{"formula": "LiAgV2Cl6", "sg": "R3", "xc": "r²SCAN+U", "energy above competing phases [meV/atom]": 22}
{"formula": "AgHgOI", "sg": "P21/c", "xc": "r²SCAN+rVV10", "density [g/cm³]": 8.03, "cohesive energy [eV/atom]": 2.38}
{"formula": "NaMnSb", "sg": "No. 129", "xc": "DFT (r2SCAN)", "net magnetic moment [μB/atom]": 0.00}
{"formula": "OsGaGe", "sg": "P4/nmm", "xc": "DFT (r2SCAN)", "net magnetic moment [μB/atom]": 0.00}
{"formula": "LiCuF2", "sg": "No. 166", "xc": "a learned potential, on a structure that the potential relaxed and DFT didn't", "volume by a learned potential, on a structure that it relaxed and DFT didn't [Å³ per atom]": 10.57, "formation energy by a learned potential, on a structure that it relaxed and DFT didn't [eV per atom]": -2.233, "energy above rivals by a learned potential, on a structure that it relaxed and DFT didn't [meV per atom]": 68}
{"formula": "LiAgF4", "sg": "No. 12", "xc": "hybrid DFT (HSE06)", "net magnetic moment [μB/atom]": 0.00}
{"formula": "Rb3Bi2F9", "sg": "No. 164", "xc": "DFT (r2SCAN)", "formation energy [eV/atom]": -2.69}
{"formula": "Lu10Mn12CuC18", "sg": "No. 217", "case": "double counting: fixed, kelvin: 600", "xc": "PBEsol+DMFT at 600 K with a fixed double counting", "magnetic ions' share of the states at the poorer edge of the gap by DMFT, taken as 0 if there is no gap or a wide band sets it [%]": 0.0, "mean lasting moment of the Mn atoms by DMFT [μB]": 0.3}
{"formula": "RbFe2As2", "sg": "No. 139", "xc": "DFT (PBEsol)", "density [g/cm³]": 5.84, "states at Fermi level [per eV per atom]": 0.86}
{"formula": "CdTeO3", "sg": "No. 148", "xc": "r²SCAN+rVV10", "formation energy [eV/atom]": -1.22, "expt.": "CdTeO3 (amorphous): formation enthalpy = -618 kJ/mol, or -1.28 eV/atom"}
{"formula": "BaCu2GeO4", "sg": "I222", "xc": "hybrid DFT (HSE06)", "formation energy [eV/atom]": -1.58}
{"formula": "Mn2FeO4", "sg": "No. 15", "xc": "DFT (r2SCAN)", "formation energy [eV/atom]": -1.93}
{"formula": "BaAlSi", "sg": "No. 198", "xc": "DFT (PBE)", "net magnetic moment [μB/atom]": 0.00}
{"formula": "YHfRhAs2", "sg": "R3m", "xc": "DFT (r2SCAN)", "volume [Å³/atom]": 21.1}
{"formula": "BaPb2F6", "sg": "No. 99", "xc": "hybrid DFT (HSE06)", "calculated least direct gap [eV]": 4.94}
{"formula": "NiThTe3", "sg": "No. 63", "xc": "DFT (r2SCAN)", "formation energy [eV/atom]": -0.89}
{"formula": "Li6Cd3As4", "sg": "No. 160", "xc": "DFT (r2SCAN)", "shear modulus [GPa]": 33, "Young's modulus [GPa]": 81}
{"formula": "LuBiB2O6", "sg": "No. 14", "xc": "DFT (r2SCAN)", "density [g/cm³]": 7.51, "energy above competing phases [meV/atom]": 135, "cohesive energy [eV/atom]": 6.13}
{"formula": "RbNiCl3", "sg": "No. 221", "xc": "hybrid DFT (HSE06)", "calculated least direct gap [eV]": 3.52}
{"formula": "Cs3Na2In3Br12", "sg": "No. 115", "xc": "DFT (r2SCAN)", "net magnetic moment [μB/atom]": 0.00}
{"formula": "delafossite LaCuO2", "sg": "R-3m", "xc": "DFT (r2SCAN)", "shear modulus [GPa]": 27, "Young's modulus [GPa]": 75}
{"formula": "TlSr2GdTe4", "sg": "No. 139", "xc": "DFT (r2SCAN)", "calculated least direct gap [eV]": 0.86}
{"formula": "RbH2AsO4", "sg": "I-42d", "xc": "DFT (r2SCAN)", "volume [Å³/atom]": 14.0}
{"formula": "Cs2GeI3Cl3", "sg": "R3m", "xc": "hybrid DFT (HSE06)", "net magnetic moment [μB/atom]": 0.00}